r2SCAN+rVV10 predicts that V2Mo2O11 (space group R-3m) has a magnetization M of 0.0 μ_B/atom. HSE06+D3 gives Y2S3 (space group Pnma) a magnetization M of 0.0 μ_B/atom. r²SCAN predicts that LiIn3AlGeSb3 (space group Cm) has a magnetization M of 0.0 μ_B/atom. r²SCAN predicts that La4PtCSe2 (space group R-3m) has a magnetization M of 0.0 μ_B/atom. r²SCAN predicts that CaHo2Mg2Al15 (space group R-3m) (remark: 4f moments left out) has a magnetization M of 0.0 μ_B/atom. r²SCAN gives K4TeAt2 (space group I4/mmm) a magnetization M of 0.0 μ_B/atom. r²SCAN predicts that Rb3Y2ScSe3S3 (space group Cm) has a magnetization M of 0.0 μ_B/atom. HSE06+D3 gives rock-salt calcium selenide (space group Fm-3m) a magnetization M of 0.0 μ_B/atom. r²SCAN gives Li3Ni7TiO11 (space group Cm) (remark: the magnetic order is undecided) a magnetization M of 0.0 μ_B/atom. HSE06 predicts that NaGa3N3H (space group R3m) has a magnetization M of 0.0 μ_B/atom. r2SCAN+U gives Ni2(AsO4)F (space group Cc) a magnetization M of 0.0 μ_B/atom. r2SCAN+U gives Ni2Ge3O8 (space group R-3m) a magnetization M of 0.0 μ_B/atom. r2SCAN+U predicts that MnGeO4 (space group Cmmm) has a magnetization M of 0.0 μ_B/atom. r²SCAN gives RbK3Hg4Sb4Te10Se2 (space group P1) a magnetization M of 0.0 μ_B/atom. r²SCAN gives Tc2Os3C (space group P63/mmc) a magnetization M of 0.0 μ_B/atom. r²SCAN predicts that Ti3W (space group Fm-3m) has a magnetization M of 0.5 μ_B/atom. r2SCAN+rVV10 predicts that NaHg6Zn (space group I-42m) has a magnetization M of 0.0 μ_B/atom. r²SCAN predicts that ZnCo3S4 (space group P-4m2) has a magnetization M of 0.0 μ_B/atom. HSE06 predicts that Pb3HfO8 (space group C2/m) has a magnetization M of 0.0 μ_B/atom. HSE06 gives K8Bi3Ta5O24 (space group R-3m) a magnetization M of 0.0 μ_B/atom. r²SCAN gives SnWMo2O8 (space group P-1) a magnetization M of 0.0 μ_B/atom. r²SCAN gives In2Ga4O9 (space group P63/mcm) a magnetization M of 0.0 μ_B/atom. r²SCAN gives monoclinic sodium azide a magnetization M of 0.0 μ_B/atom. r2SCAN+rVV10 predicts that In5SnO8 (space group F-43m) has a magnetization M of 0.0 μ_B/atom. r²SCAN gives Na4Ca2O (space group P-3m1) (remark: the magnetic order is undecided) a magnetization M of 0.1 μ_B/atom. r²SCAN gives Co5Ga8 (space group P4/mmm) a magnetization M of 0.0 μ_B/atom. r²SCAN gives Sm2O2(O2) (space group P-3m1) (remark: 4f moments left out) a magnetization M of 0.0 μ_B/atom. r2SCAN+U predicts that Fe2TaO5 (space group P-1) has a magnetization M of 0.0 μ_B/atom. r²SCAN predicts that ScZrTc4 (space group P63mc) has a magnetization M of 0.0 μ_B/atom. HSE06+D3 predicts that bismuth(III) selenide (space group C2/m) has a magnetization M of 0.0 μ_B/atom. HSE06 predicts that scandium aluminate (space group R-3) has a magnetization M of 0.0 μ_B/atom. r²SCAN gives NiPdSi (space group P-62m) a magnetization M of 0.0 μ_B/atom.